formula & system & theory & remark & adsorption energy, with more negative values meaning stronger binding [eV] \\
\hline
(CH$_3$)$_3$CNH$_2$ adsorbed on Mo(110) with a precoverage of 10.7 CO nm⁻² & 1.12 nm² cell & rev-vdW-DF2 & this method missed its lab check on clean surfaces & -0.39 \\